Calculated properties

r2SCAN meta-GGA predicts that NiMn4InSe8 (space group F-43m) (remark: doubtful) has a lowest optical phonon frequency at Γ (imaginary shown as negative) of 65.67 1/cm.